DFT results

crystal; space group; system; method; remark; ¹⁷O A_iso [MHz]; axial component of the ¹⁷O hyperfine tensor, (A∥ − A_iso)/2 [MHz]
alpha-Al2O3; R-3c; C on Al's site next to a vacancy of Al, charge +1, spin 3/2, about C1 symmetry, nucleus: O with 4 Al at 1.87 to 2.01 Å, 10.32 Å from the atom with the most spin; r2SCAN on HSE06 geometries; "a state with opposed spins is lower; the ground state is unsure; in a test radical the isotropic part was over 25% off the all-electron value"; -10.0; -7.92
monoclinic hafnia; -; complex formed by a titanium substitutional on hafnium and an interstitial lithium atom (Ti(Hf)–Liᵢ), charge 0, spin 1/2, about C1 symmetry, nucleus: O with 2 Hf at 2.04 to 2.12 Å, 1 Li at 2.10 Å and 1 Ti at 2.12 Å, 2.12 Å from the atom with the most spin; r2SCAN on HSE06 geometries; in a test radical the isotropic part was over 25% off the all-electron value; -0.35; -2.37